Simulation summary

formula  symmetry  system  theory  remark  maximum zone-center phonon frequency (no LO-TO splitting) [cm^-1]
TaNi₆Sn  P4/mmm, no. 123  -  DFT-PBEsol  without LO-TO splitting  262
Hf₂InN  P6₃/mmc, no. 194  -  MACE-MPA-0 (machine-learned potential)  without LO-TO splitting  368
Ba₂CdIn  Fm3̄m, no. 225  -  DFT-PBEsol  without LO-TO splitting  93
Zr₂TiPt  P4/mmm, no. 123  on the lattice of Zr2TiNi  DFT (LDA)  without LO-TO splitting  284
ordered W₀.₅Mo₀.₅Pt  Pmmm, no. 47  -  DFT-r2SCAN  without LO-TO splitting  201
AuF₂ (gold(II) fluoride)  Cmce, no. 64  +2% uniaxial strain along [001]  rVV10  without LO-TO splitting  454
Sc₂AsO₂  I4/mmm, no. 139  -  DFT-PBEsol  without LO-TO splitting  630
Pb₂Cd₂S₃Te  Pm, no. 6  -  HISS  without LO-TO splitting  300
K₄HClBr₂  P2/m, no. 10  +0.75% biaxial strain in the (001) plane  DFT-PBEsol  without LO-TO splitting  465
Mn5Fe  P-62m  +1.12% shear strain between [11-20] and [1-100]  DFT-PBEsol  without LO-TO splitting  300
Y2PdAg  P4/mmm  -  rev-vdW-DF2  without LO-TO splitting  172
ordered Sn₀.₅Si₀.₅S₂  I4̄, no. 82  -  DFT-r2SCAN  without LO-TO splitting  528
SrLa₂Te₂F₄  I4/mmm, no. 139  -  SevenNet-0+D3(BJ) (machine-learned potential)  without LO-TO splitting  301
AgGaTe₂ (silver gallium ditelluride)  I4̄2d, no. 122  -  DFT-PBEsol  without LO-TO splitting  200
TaNb₅S₆  P3̄1m, no. 162  +2% biaxial strain in the (0001) plane  DFT-r2SCAN  without LO-TO splitting  367
TiNH  F4̄3m, no. 216  -  rev-vdW-DF2  without LO-TO splitting  1125